Within r²SCAN+rVV10, K2LiTaSe2S2 (Fmm2) is found to have a net moment of 0.00 μB/atom.

CaO5Ti2 (Pmmn, no. 59) was studied in r²SCANh, of the electrons alone, at long wavelengths, where its birefringence equals 0.073 and its refractive index equals 1.947.

Within HSE, Cr3FeO12Tb4 (P-1, no. 2) (remark: 4f levels left out) is found to have a calculated least direct gap of 3.20 eV and a calculated band gap with spin-orbit coupling of 3.14 eV.

Within r²SCAN+rVV10, ordered Hg0.5Cd0.5As2 (F222, no. 22) is found to have a volume of 25.1 Å³/atom.

Within r²SCAN, cesium iodate (CsIO3) (Pmn2_1, no. 31) is found to have a net moment of 0.00 μB/atom.

As4O12Si3 (I-43d, no. 220) was studied in r²SCAN+rVV10, where its energy of formation equals -2.08 eV/atom.

Within r²SCAN, AlBNP (R3m, no. 160) (temperature: 300, grain: 20) is found to have a lattice thermal conductivity along c at 300 K by the Boltzmann equation in r2SCAN of 155.43 W/(m K).

Within r²SCAN, lanthanum oxytelluride (La2O2Te) (I4/mmm, no. 139) is found to have an energy of formation of -3.30 eV/atom.

NaNbS2 (P6_3/mmc, no. 194) was studied in r²SCAN+rVV10, where its net moment equals 0.00 μB/atom.

Within r²SCAN, Ga2HfMg (P4/mmm, no. 123) is found to have a resistivity at 300 K of a square wire 8 nm wide in r2SCAN of 25.0 μΩ cm.

Within r²SCAN, ScNb2MoC3H (R3m) is found to have a volume of 11.2 Å³/atom.

Within r²SCAN, for the best-conducting or the mean polarisation, Al20P15Si4 (I-4m2, no. 119) (remark: above a zero of ε1 at 0.74 eV that is too damped to count) is found to have an energy of the lowest plasmon for the best-conducting or the mean polarisation of 16.88 eV.

ZrBr2 (R-3m) (temperature: 300) was studied in Boltzmann equation in r²SCAN+rVV10, where its mean lattice thermal conductivity at 300 K by the Boltzmann equation in r2SCAN equals 14.83 W/(m K), its lattice thermal conductivity in its worst direction at 300 K by the Boltzmann equation in r2SCAN equals 1.27 W/(m K), its ratio of the best direction's lattice thermal conductivity to the worst's at 300 K by the Boltzmann equation in r2SCAN equals 16.98, its mean width of the phonons, as a share of their frequency, at 300 K by the Boltzmann equation in r2SCAN equals 0.51 % and its share of the lattice thermal conductivity that is tunnelling between modes at 300 K by the Boltzmann equation in r2SCAN equals 0.24 %.

ordered Sn0.5Ge0.25Si0.25 (I-42d, no. 122) (temperature: 300, mass of: Si, mass: 72.6) was studied in Boltzmann equation in the hybrid HSE06, with Si's mass set to 72.6, where its mean lattice thermal conductivity at 300 K by the Boltzmann equation in HSE06, with one element's mass changed equals 40.76 W/(m K), its lattice thermal conductivity in its best direction at 300 K by the Boltzmann equation in HSE06, with one element's mass changed equals 41.71 W/(m K), its lattice thermal conductivity in its worst direction at 300 K by the Boltzmann equation in HSE06, with one element's mass changed equals 38.86 W/(m K), its ratio of the best direction's lattice thermal conductivity to the worst's at 300 K by the Boltzmann equation in HSE06, with one element's mass changed equals 1.07, its mean lattice thermal conductivity with one isotope of each element at 300 K by the Boltzmann equation in HSE06, with one element's mass changed equals 43.91 W/(m K) and its mean width of the phonons, as a share of their frequency, at 300 K by the Boltzmann equation in HSE06, with one element's mass changed equals 0.42 %.

NiPd4O5 (Ama2) (temperature: 300) was studied in Boltzmann equation in r²SCAN+U (remark: without scattering by spins), where its mean lattice thermal conductivity in r2SCAN+U at 300 K equals 34.4 W/(m K), its lattice thermal conductivity in its worst direction at 300 K by the Boltzmann equation in r2SCAN+U equals 28.09 W/(m K) and its ratio of the best direction's lattice thermal conductivity to the worst's at 300 K by the Boltzmann equation in r2SCAN+U equals 1.47.

Within r²SCAN, H4Na2Pd (P4_2/mnm, no. 136) is found to have an energy of formation of -0.31 eV/atom.

BaCu6O4 (P21/c) was studied in r²SCAN+U, where its energy above competing phases equals 26 meV/atom.

BCdCuS3 (Cc, no. 9) was studied in a fit to the RPA's screening (on r²SCAN's bands), where its inverse range of the screening equals 1.31 Å⁻¹.

Within r²SCAN, N2O4ScSi2Y (C2/c, no. 15) is found to have a volume of 11.3 Å³/atom.

Within r²SCAN, CuBe3GaO5 (R3m) is found to have an energy above competing phases of 41 meV/atom and a cohesive energy of 5.56 eV/atom.

B2C2Mg3O12Si (R-3, no. 148) was studied in r²SCAN, where its bulk modulus equals 146 GPa.

Au3Cu3Nb2Se8 (P222, no. 16) was studied in derived from AMSET without the carriers' screening of phonons (r²SCAN's bands fitted to HSE06's, with spin-orbit coupling), and from the phonons' Boltzmann equation (r²SCAN), where its peak figure of merit with holes at 600 K for the lattice scaled from 300 K equals 1.38.

Within r²SCAN+U, Cr4GeO18Ti5 (P-1, no. 2) is found to have a bulk modulus of 214 GPa.

delafossite silver cobalt oxide (R-3m, no. 166) (temperature: 300) was studied in Boltzmann equation in r²SCAN+U, where its mean lattice thermal conductivity at 300 K by the Boltzmann equation in r2SCAN+U equals 79.27 W/(m K), its lattice thermal conductivity in r2SCAN+U at 300 K in the worst direction equals 42.38 W/(m K), its ratio of the lattice thermal conductivity in r2SCAN+U at 300 K in the best direction to that in the worst equals 2.3, its mean width of the phonons, as a share of their frequency, in r2SCAN+U at 300 K equals 0.4 % and its share of the lattice thermal conductivity that is tunnelling between modes at 300 K by the Boltzmann equation in r2SCAN+U equals 0.08 %.

Within r²SCAN, BeSiP2 (Pmc21) is found to have a density of 2.47 g/cm³, an energy above competing phases of 16 meV/atom and a cohesive energy of 4.25 eV/atom.

S2TlY (R-3m, no. 166) was studied in r²SCAN+rVV10, where its net moment equals 0.00 μB/atom.

AlO4Sc2 (Fd-3m, no. 227) was studied in r²SCAN, where its width of the clear window above the lowest plasmon equals 0.28 eV, its width of the hyperbolic range of photon energy equals 0.00 eV, its chroma C* equals 4, its lightness L* equals 26, its redness a* equals 0.00 and its yellowness b* equals 4.

Within phonons alone in PBEsol, with the spins held in order, at 300 K, Mn2FeCo2 (I4/mmm) is found to have a phonon-limited resistivity at 300 K of 24.87 μΩ cm and a phonon-limited mean free path of electrons at 300 K of 14.0 nm.

AgSc2Tc (P4/mmm, no. 123) was studied in r²SCAN, where its volume equals 18.4 Å³/atom.

Within strained cells' levels (r²SCAN, without spin-orbit coupling), ordered SnTe0.5Se0.5 (P2_1/c, no. 14) (temperature: 600, bands: hse06, carriers: electrons, doping: 19) is found to have an electrons' deformation potential of 5.3 eV.

Within r²SCAN, CoCu8O24Ta6Zn (R3, no. 146) is found to have a density of 8.04 g/cm³, an energy above competing phases of 93 meV/atom and a cohesive energy of 5.79 eV/atom.

In the lab, Te2O5 (P21) shows a density of 5.69 g/cm³. ditellurium pentoxide (Te2O5) (C2/c, no. 15) was studied in HSE, where its calculated least direct gap equals 3.56 eV, its density equals 5.90 g/cm³ and its energy above competing phases equals 80 meV/atom.